DFT results

- YPt2Pd (P4/mmm): HSE06 hybrid DFT calculated bandgap energy 0.00 eV